| formula | space group | method | result |
|---|---|---|---|
| ordered LaGa3.5Al0.5 | P-4m2 | r²SCAN | computed electronic band gap 0.00 eV |
| praseodymium cobalt boride PrCo4B | P6/mmm | r²SCAN | average partial charge on praseodymium by Bader partitioning 1.43 e; average partial charge on cobalt by Bader partitioning -0.22 e; average partial charge on boron by Bader partitioning -0.54 e |